First-principles data

Compound, Space group, System, Functional, Result
Ag4SO5, I4/m, -, r2SCAN, density ρ 7.649 g cm⁻³; avg. NN distance rNN 1.915 Å; lattice parameter along the a axis 8.290 Å; length of lattice vector c 3.433 Å; average nearest-neighbor distance at the 6-coordinate S site 1.678 Å
BiInNa2Br6, "R3, No. 146", -, PBEsol, density ρ 4.246 g cm⁻³; avg. NN distance rNN 2.912 Å; lattice parameter along the a axis 7.495 Å; length of lattice vector c 20.48 Å; average nearest-neighbor distance at the 6-coordinate Na site 2.992 Å
NiFe4Mn4, "I4/mmm, No. 139", -, PBEsol, density ρ 8.709 g cm⁻³; avg. NN distance rNN 2.362 Å; lattice parameter along the a axis 8.183 Å; length of lattice vector c 2.858 Å; average nearest-neighbor distance at the 8-coordinate Ni site 2.442 Å
Ca2V2N3, C2/m, -, PBEsol, density ρ 4.103 g cm⁻³; avg. NN distance rNN 2.050 Å; lattice parameter along the a axis 10.48 Å; lattice parameter b 3.243 Å; length of lattice vector c 5.534 Å; cell angle beta (conventional cell) 105.4 °
HgRbCsTe, "P4/nmm, No. 129", -, HSE06, density ρ 5.168 g cm⁻³; avg. NN distance rNN 3.788 Å
Ag2CdSiSe2Te2, Pm, -, HSE06, density ρ 5.570 g cm⁻³; avg. NN distance rNN 2.498 Å; lattice parameter along the a axis 7.512 Å; lattice parameter b 8.588 Å; length of lattice vector c 7.615 Å; cell angle beta (conventional cell) 111.0 °
LuLi2NaP2, "P-3m1, No. 164", -, PBEsol, density ρ 4.503 g cm⁻³; avg. NN distance rNN 2.549 Å; lattice parameter along the a axis 4.104 Å; length of lattice vector c 6.920 Å; average nearest-neighbor distance at the 6-coordinate Lu site 2.841 Å
Cu3CoIr4Sr8, "R3m, No. 160", -, PBEsol, density ρ 5.977 g cm⁻³; avg. NN distance rNN 2.743 Å; lattice parameter along the a axis 8.412 Å; length of lattice vector c 23.39 Å; average nearest-neighbor distance at the 3-coordinate Cu site 2.457 Å
LaBaTe2F, "P4/nmm, No. 129", -, HSE06, density ρ 5.475 g cm⁻³; avg. NN distance rNN 2.908 Å; lattice parameter along the a axis 4.577 Å; length of lattice vector c 15.94 Å; average distance from the Te site to its first coordination shell 3.250 Å
Bi2Ni9Mo, "P4/mmm, No. 123", -, r2SCAN, density ρ 10.98 g cm⁻³; avg. NN distance rNN 2.549 Å; lattice parameter along the a axis 3.678 Å; length of lattice vector c 11.65 Å; average nearest-neighbor distance at the 12-coordinate Bi site 2.723 Å
ZrAg3F7, "R3m, No. 160", -, r2SCAN, density ρ 5.877 g cm⁻³; avg. NN distance rNN 2.149 Å; lattice parameter along the a axis 7.359 Å; length of lattice vector c 9.900 Å; average nearest-neighbor distance at the 7-coordinate Zr site 2.072 Å
MgAu2Gd, "Fm-3m, No. 225", -, PBEsol, density ρ 11.71 g cm⁻³; avg. NN distance rNN 2.982 Å; lattice parameter along the a axis 6.886 Å; average nearest-neighbor distance at the 8-coordinate Mg site 2.982 Å
InPt2, "Fm-3m, No. 225", under 15 GPa, r2SCAN, density ρ 15.69 g cm⁻³; avg. NN distance rNN 2.589 Å; shortest Pt nearest-neighbor distance 2.589 Å
NbW2Ge2, "P4/mbm, No. 127", -, r2SCAN, density ρ 12.70 g cm⁻³; avg. NN distance rNN 2.625 Å; lattice parameter along the a axis 7.041 Å; length of lattice vector c 3.195 Å; average nearest-neighbor distance at the 6-coordinate W site 2.609 Å
Bi2SbS4, Imma, -, r2SCAN, density ρ 5.960 g cm⁻³; avg. NN distance rNN 2.805 Å; lattice parameter along the a axis 7.906 Å; lattice parameter b 11.14 Å; length of lattice vector c 8.453 Å; average distance from the S site to its first coordination shell 2.847 Å
RbKLiSb, P-6m2, -, r2SCAN, density ρ 2.892 g cm⁻³; avg. NN distance rNN 3.351 Å; lattice parameter along the a axis 5.338 Å; length of lattice vector c 11.78 Å; average nearest-neighbor distance at the 3-coordinate Li site 3.082 Å